HSEsol gives Ag3O4V (space group Pnma) a computed minimum direct band gap of 2.36 eV, a ρ of 6.11 g/cm^3 and an energy relative to competing phases of 23 meV per atom.
DFT-r2SCAN gives Mg2N3Sb (space group Ccc2) (treated as non-magnetic) a computed minimum direct band gap of 1.65 eV.